## Zn2Sb2O7 (C2/m), -1.2% uniaxial strain along [001]
r2SCAN meta-GGA results
tension-positive uniaxial stress: -0.345 GPa

## YbPt5 (P6/mmm), +2.4% uniaxial strain along [0001], other dimensions held
r2SCAN meta-GGA results
tension-positive uniaxial stress: 8.827 GPa

## Zr3InN (Pm-3m, No. 221), -3% uniaxial strain along [001]
AM05 results
tension-positive uniaxial stress: -2.747 GPa

## IrSn4 (Ccce), +1% uniaxial strain along [001]
DFT (PBEsol) results
tension-positive uniaxial stress: 1.228 GPa

## CoNiAgCu (Pmm2), +1% uniaxial strain along [001], other dimensions held
r2SCAN meta-GGA results
tension-positive uniaxial stress: 2.259 GPa

## MnB2 (P6/mmm, No. 191), +2.4% uniaxial strain along [0001], other dimensions held
DFT (PBEsol) results
tension-positive uniaxial stress: 7.842 GPa

## In3Ga2As3Sb2 (I-4m2), -0.8% uniaxial strain along [100]
TM results
tension-positive uniaxial stress: -0.577 GPa

## Sc2Cu2Ga (P4/mbm, No. 127), -1.2% uniaxial strain along [110]
DFT (PBEsol) results
tension-positive uniaxial stress: -1.348 GPa

## Ir3Co (I4/mmm, No. 139), +1% uniaxial strain along [001]
DFT (PBEsol) results
tension-positive uniaxial stress: 4.201 GPa

## Ga6TeSe2S3 (P3m1), +1% uniaxial strain along [1-100]
BEEF-vdW results
tension-positive uniaxial stress: 0.750 GPa

## C10H18Br2N4S2Sn (P-1, No. 2), +2.4% uniaxial strain along [010]
PET-MAD-S 1.6+D3(BJ) (machine-learned potential) results
tension-positive uniaxial stress: 0.396 GPa

## Ac2HfN2S2 (I4/mmm, No. 139), +3% uniaxial strain along [001], other dimensions held
SevenNet-l3i5+D3(BJ) (machine-learned potential) results
tension-positive uniaxial stress: 6.559 GPa

## rhombohedral LaFeO3, +1% uniaxial strain along [11-20]
DFT (PBEsol) results
remark: doubtful
tension-positive uniaxial stress: 1.353 GPa

## C24H56BiI9N4 (P-1, No. 2), -1.5% uniaxial strain along [010]
HSE06 hybrid DFT results
remark: doubtful: the cell may not be fully relaxed
tension-positive uniaxial stress: -0.010 GPa

## Rb3ReO4 (Imm2), -1.2% uniaxial strain along [001]
AM05 results
tension-positive uniaxial stress: -0.281 GPa